Computed values

formula, symmetry, system, theory, remark, result
HfZrO4, Pc, "Ga on Hf's site next to a vacancy of O, on the O site with 2 Hf + 1 Zr neighbours at a mean 2.11 Å, net spin 0 μB at charge +1 and 1 μB at charge 0, in a metastable form at charge +1", HISS, one charge is never the lowest (negative U); the host also self-traps holes; such values missed their lab check, vertical emission energy for radiative hole capture at charge state 0 3.14 eV; vertical hole photoionization energy of the defect in charge state +1 6.06 eV
monoclinic Ga2O3, -, "Sr_{Ga} center, Ga site with O coordination number 6 and average bond distance 2.00 Å, supercell moment 1 μB for charge 0, 0 μB for charge -1", HISS, the same atoms are lower as another defect; the host also self-traps holes; such values missed their lab check, vertical emission energy for radiative hole capture at charge state -1 0.19 eV; vertical hole photoionization energy of the defect in charge state 0 2.91 eV
monoclinic HfO2, P21/c, "interstitial Ni, net spin 0 μB at charge +2 and 1 μB at charge +1", HSE, a lower electronic state was found; the host also self-traps holes; such energies were too low in their lab check, vertical emission energy for radiative hole capture at charge state +1 1.36 eV; vertical hole photoionization energy of the defect in charge state +2 4.06 eV
4H-SiC, "P6_3mc, #186", "Mg_{Si}-P_{C}, on the quasi-cubic site of C and the quasi-cubic site of Si, net spin 2 μB at charge +1 and 1 μB at charge 0", HSE, the spin is unsure; such energies were too low in their lab check, "vertical emission energy for recombination of a conduction band electron with the defect in charge state +1 2.31 eV; E_opt (vertical), electron photoionization to the conduction band from charge 0 3.06 eV; vertical emission energy for radiative hole capture at charge state 0 0.08 eV; vertical hole photoionization energy of the defect in charge state +1 0.83 eV"
diamond cubic Si, -, "Zn_{Si}-F_{i}, μ_tot(q = +1) = 2 μB, μ_tot(q = 0) = 1 μB", DD-r²SCAN, the spin is unsure; such values missed their lab check, vertical emission energy for recombination of a conduction band electron with the defect in charge state +1 0.95 eV; vertical hole photoionization energy of the defect in charge state +1 0.19 eV
sapphire (Al2O3), -, "C_{O}-H_{i}, spin-polarized, total moment 1 μB at charge state +2 and 0 μB at charge state +1, not the lowest-energy structure but a metastable one at charge state +2", DD-r²SCAN, one charge is never the lowest (negative U); such values missed their lab check, "vertical emission energy for recombination of a conduction band electron with the defect in charge state +2 4.98 eV; E_opt (vertical), electron photoionization to the conduction band from charge +1 9.00 eV; vertical emission energy for radiative hole capture at charge state +1 1.15 eV; vertical hole photoionization energy of the defect in charge state +2 5.17 eV"
anatase (TiO2), -, "Y_{Ti} center, μ_tot(q = +1) = 2 μB, μ_tot(q = 0) = 1 μB", HSE, the same atoms are lower as another defect; such energies were too low in their lab check, vertical emission energy for recombination of a conduction band electron with the defect in charge state +1 1.24 eV
baddeleyite (ZrO2), -, "Sn_{Zr} center, μ_tot(q = -1) = 1 μB, μ_tot(q = -2) = 0 μB", HSE, one charge is never the lowest (negative U); the host also self-traps holes; such energies were too low in their lab check, vertical emission energy for radiative hole capture at charge state -2 2.97 eV; vertical hole photoionization energy of the defect in charge state -1 5.14 eV